First-principles data

crystal  space group  case  method  net magnetization [μ_B/atom]  experiment
double perovskite barium nickel tungstate  -  -  r2SCAN meta-GGA  0.2  -
EuRh2As2  I4/mmm  -  PW91  1.4  -
Mn2Fe5Pt  Amm2  constrained to the Mn2Fe5Ni lattice  revPBE  1.8  -
MnFe4Ni11  Cm  +2.4% biaxial strain in the (010) plane  r2SCAN meta-GGA  1.5  -
IrCo2Ag  P3m1  -  DFT (PBE)  0.9  -
manganese chromite  I41md  ε_biax = +3% in the (100) plane  DFT (PBEsol)  0.0  unstrained MnCr2O4 (spinel, Fd-3m): saturation moment per atom = 0.171 μB
Rb3FeF6  Fm-3m  -  PBE+U  0.5  -
MnFeGe2  P6/mmm  ε_biax = +0.5% in the (0001) plane  DFT-LDA  0.7  -
MnAl  Pm-3m  on the lattice of MnZn  DFT (PBE)  0.0  -
CrFeNi2  Pmmm  -  DFT (PBE)  0.0  -
fluorite PrO2  Fm-3m  -  PBEsol+U  0.3  -
K3V2SbO6  C2/m  -  r2SCAN meta-GGA  0.0  -
RbVFeO6  Imma  -  vdW-DF-C09  0.2  -
NiAg  R-3m  constrained to the NiCu lattice  DFT (PBEsol)  0.0  -
LiMoPO5  Pnma  +1% biaxial strain in the (100) plane  DFT-LDA  0.2  -
LiMnPO4  P-42c  -  r2SCAN0  0.7  -
RbGdHgSe3  Cmcm  -  PBE+U  1.2  -
barium iron molybdate  P4/mmm  -  DFT (PBE)  0.4  Ba2FeMoO6 (double perovskite, Fm-3m): saturation moment per atom = 0.3 μB (polycrystal, high-field value, low temperature, SQUID magnetometry)
Cd2CrO4  I4/mmm  -  DFT (PBE)  0.3  -
tetrataenite (NiFe)  -  at 10 GPa  DFT (PBE)  1.5  Fe0.5Ni0.5 (alloy, Fm-3m) at ambient pressure: saturation moment per atom = 1.56 μB (single crystal, 300 K, disordered, volume magnetization)
β-cobalt  -  FM spin arrangement  MS2  1.7  Co (fcc, Fm-3m): saturation moment per atom = 1.7 μB (bulk phase value)
Pd4Ni3  R-3m  magnetic moments reversed on every other (11-20) plane  DFT (PBEsol)  0.0  -
Ba2LaFe3O9  P-3m1  ε_[11-20] = +1%, uniaxial  DFT-LDA  0.6  -
La3YMn4Ge4  P4mm  -  DFT (PBE)  0.0  -